Crystal; Space group; Case; Theory; Remark; Result
O vacancy with 2 N replacing 2 neighboring O near the a-SiO2/a-InGaZnO4 interface (model 2); -; 0.5 Å deep in a-InGaZnO4, measured from interface 1; HISS; "one site in one model; includes a wider rearrangement of the stack; a lower structure may be missing; not checked against measurements"; defect passivation energy versus isolated N2 and O2 molecules, negative if exothermic, EF at mid-gap of amorphous InGaZnO4 9.62 eV
RuSi; Pm-3m; free-standing 1.09 nm thick (111) film, 13 atomic layers, both faces Si-terminated, 300 K, current along [10-1]; r2SCAN; not checked against measurements; "width-normalized ballistic conductance at ΔEF = -0.2 eV 8.57 G₀/nm; width-normalized ballistic conductance at ΔEF = -0.1 eV 7.90 G₀/nm; width-normalized ballistic conductance at ΔEF = +0.1 eV 6.72 G₀/nm; width-normalized ballistic conductance at ΔEF = +0.2 eV 6.19 G₀/nm"
fcc Cu(111)/rocksalt TiC(001)/fcc Cu(111) heterostructure with a TiC thickness of 4 atomic planes; -; written from the bottom layer up, lattice-matched with 5:3:5 surface cells, strains up to 1.8%, close-packed rows misoriented by 14° at the lower interface and 14° at the upper, upper lead in the same crystal orientation as the lower; RPBE; "the same calculation in r2SCAN missed its lab check; an idealized interface"; work of adhesion Wad of the interface between TiC and the top Cu layer 1.50 J m⁻²
diamond cubic silicon; -; Re_i defect, charge 0, spin 1/2, about D2 symmetry, nucleus: Si with 4 Si at 2.35 to 2.39 Å and 1 Re at 2.72 Å, 2.72 Å from the atom with the most spin, mean of 2 alike, the higher in isotropic coupling's size of 2 such; HSE06; "sensitive to the k-mesh; rough, as it's sensitive to the k-mesh; the isotropic part lacks core polarization"; "²⁹Si a_iso 21.7 MHz; A_dip(²⁹Si) (A∥ = A_iso + 2A_dip) -0.94 MHz"
InGaZnO4 with an amorphous structure; -; "Zn atom (neighbours O at 1.90, 1.91 and 2.12 Å; H at 1.63 Å; nearest metal Ga at 3.00 Å; 1.63 Å from the defect) at an O vacancy holding two H (charge 0; as two H on metals; the missing O was bonded to 2 Ga and 1 Zn; nearest metals Ga at 1.7 Å, Ga at 1.9 Å, Zn at 2.0 Å, Zn at 3.8 Å and In at 3.9 Å)"; HSE06 on r2SCAN geometries; "such values missed their lab check; a learned potential made the glass"; "⁶⁷Zn quadrupolar coupling constant C_Q 31.8 MHz; quadrupolar asymmetry parameter ηQ 0.62"
gaseous AlCl(NEt2)⁻; -; singlet, anion of: chloro(diethylamido)aluminium; ωB97X-D3(BJ); -; zero-point energy EZP 3.808 eV
gaseous AlFBr2; -; -; r2SCAN+rVV10; -; dimerization energy per dimer, negative if bound -2.03 eV
a free-standing (111) film of 5 cation layers cut from polar orthorhombic (Pca21) ZrO2; -; polar axis c, with 2 × (O replaced by NH) on each face per 46 Å² cell; r2SCAN+rVV10; not checked against measurements; "effective coordination number (ECoN) of cation layer 1 from the positive polar face 5.6; effective coordination number (ECoN) of cation layer 2 from the positive polar face 6.6; effective coordination number (ECoN) of cation layer 3 from the positive polar face 6.6; effective coordination number (ECoN) of cation layer 4 from the positive polar face 6.6; effective coordination number (ECoN) of cation layer 5 from the positive polar face 5.9"
ferroelectric Pca2_1 Hf0.5Zr0.5O2(111) film sandwiched between Ru(0001) electrodes under short-circuit conditions; -; 6 cation planes thick, ordered alloy, at +1% biaxial strain, hcp Ru strained to fit the film, abrupt single-domain model, polarization counted from cubic fluorite, at the interface that the polarization points away from; r2SCAN+rVV10; not checked against measurements; "distance between the film's outermost cation plane and the first electrode plane 2.85 Å; Δz_buckling (first electrode layer) 0.16 Å; areal Bader charge density of the nearer half of the electrode 1.27 e/nm²; mean Bader charge q_Bader of the film's outermost O -1.24 e; Δz_max of the film's O beyond its outermost cations 0.96 Å"
antiparallel bilayer of GaS in AbbA CbbC stacking; -; stacking written from the bottom layer up, anion sites capitalized; HSE06 on r2SCAN+rVV10 geometries; not checked against measurements; "valence band edge Ev relative to the upper vacuum level (at fractional position 0.17 along the line from Γ to K) -6.499 eV; VBM weight on layer 1 from the bottom 50 %; VBM weight on layer 2 from the bottom 50 %; conduction band edge at a fraction 0.92 of the Γ→M path, referenced to the vacuum level above the slab -3.611 eV; layer-projected weight of the conduction band minimum (CBM) on layer 1 from the bottom 50 %; layer-projected weight of the conduction band minimum (CBM) on layer 2 from the bottom 50 %"
Al(CH3)2Cp adsorbed on Al-terminated θ-CuAl2(001); -; -; optB88-vdW//rev-vdW-DF2; the same calculation in rev-vdW-DF2 missed its lab check; "formation energy (against Al(CH3)2Cp(g)) -1.01 eV; E_form (ref. Al(s), CH4(g), H2(g)) 5.83 eV"
gas-phase negative ion formation via e⁻ + ZrHCl → ZrH⁻ + Cl; -; -; CCSD(T)//ωB97X-D3(BJ); not checked against measurements; 0 K thermochemical threshold energy 4.36 eV
gas-phase dissociative ionization e⁻ + GeCl3(OEt) → GeCl3 + OEt⁺ (rearranged) + 2 e⁻; -; -; PBE0-D3(BJ)//ωB97X-D3(BJ); not checked against measurements; 0 K thermochemical threshold energy 9.81 eV
α-quartz silicon dioxide; P3_221; V_O–P_Si pair, spin magnetic moments of 0 and 1 μB in charge states +1 and 0, respectively, metastable in charge state 0; r2SCAN; this method missed its lab check; "trap level Et − Ev (1+/0) 4.60 eV; trap depth Ec − Et (1+/0) 2.01 eV"
zinc-blende gallium antimonide; -; C_Sb defect, best-case growth conditions for incorporation, μ_C = 0 eV and μ_Sb = -0.42 eV with the elemental standard states as zero; r2SCAN+rVV10 with HSE06 band edges + a hydrogenic model with r2SCAN's band mass; "an unsure finite-size correction; not checked against measurements"; formation energy at the VBM for charge state 0 2.50 eV
bare W(110); -; "reaction Hf(NMe2)4 → Hf(NMe2)3* + NMe2* (Hf(NMe2)4 = tetrakis(dimethylamido)hafnium) at a full inhibitor layer of butanethiol (bound by BuSH → C4H9* + S* + ½ H2; 2.7 per nm²), less one molecule per cell,, 1.48 nm² cell"; optB88-vdW//r2SCAN+rVV10; not checked against measurements; "transition-state energy referenced to the reactants at infinite separation -0.70 eV; ETS − EIS, with the adsorbed state as initial state (IS) 0.64 eV; ETS(inhibited) − ETS(uninhibited), each at its best site 2.26 eV; energy change of reaction from isolated reactants to adsorbed products -1.58 eV"
calcium- and tantalum-codoped wurtzite GaN, with 4.17% and 2.08% of cation sites occupied, respectively; -; fully relaxed, one Ga45Ca2TaN48 SQS, uniform switching through the layered hexagonal (P6_3/mmc) structure; PBEsol; "the same calculation in r2SCAN+rVV10 missed its lab check; real films switch at far lower fields"; "theoretical intrinsic coercivity from the steepest slope of the polarization-reversal path, forward 35.7 MV/cm; intrinsic coercive field from the maximum slope of the switching path, backward 35.6 MV/cm"
6.25 cat.% Al + 6.25 cat.% Y co-doped tetragonal ZrO2 (P42/nmc) with compensating O vacancies on 3.12% of O sites; -; no applied stress, one SQS realization with cell contents Zr28Al2Y2O62; r2SCAN+rVV10; -; "effective coordination number of oxygen 3.2; mean bond distance of O to its bonded neighbours 2.128 Å"
Cu2As; P4/nmm; -; HSE06; not checked against measurements; "total Fermi surface area, summed over both spins 28.6 Å⁻²; ⟨vF⟩ 10.1 ×10⁵ m/s; Fermi-level DOS per atom 0.256 states/(eV atom)"
H interstitial in amorphous In-Ga-O (In:Ga = 3:1); -; site-averaged; DD-PBE0; "a learned potential made the glass; not checked against measurements; some of its traps are shallow in r2SCAN, and may ionise in a larger cell"; energy of a hydroxyl group with two neighbouring trapped electrons, referenced to the hydride (net charge -1) -0.51 eV
the reaction CHCHCHCCH* → CHCHCHC* + CH* on Si-terminated CoSi2(111); -; -; optB88-vdW//rev-vdW-DF2; "the same calculation in rev-vdW-DF2 missed its lab check; the surface itself rearranges"; energy barrier for the surface reaction from the adsorbed initial state 2.03 eV
gas-phase ion-pair formation e⁻ + SiHMe2Cl → SiHMe2⁺ + Cl⁻ + e⁻; -; -; r2SCAN-D4//ωB97X-D3(BJ); not checked against measurements; 0 K thermochemical threshold energy 8.10 eV
amorphous Si3N4 with surface densities of 4.3 NH2 and 4.3 NH per nm²; -; reaction N-H* + Zr(NMe2)4 → N-Zr(NMe2)3* + HNMe2 (Zr(NMe2)4 = tetrakis(dimethylamido)zirconium), 1.16 nm² slab cell, gas phase at 10 Pa; transition-state theory on r2SCAN+rVV10; "this method missed its lab check on sticking probabilities; crowded by its periodic images; includes a surface proton's move; its edge-sharing tetrahedra may be unusually reactive; one patch of a glass that a learned potential made; the slab has a lower form"; log10 of the backward rate constant (s⁻¹) at 250 °C 13.0
Ru(0001)-(2×2) with 0.25 ML of O in hcp sites; -; N atom (bonded to 2 H, and to 2 Ru of the surface) of intact adsorbed NH2, at a coverage of 0.99/nm²; r2SCAN ΔSCF on r2SCAN+rVV10 geometries; -; binding energy of the N 1s photoemission line (zero at the Fermi level, calibrated using one measured line) 397.89 eV